rhombohedral Li2SeI6 (R-3, rhombohedral)
functional: r2SCAN+rVV10
electron band mass: 1.80 m_e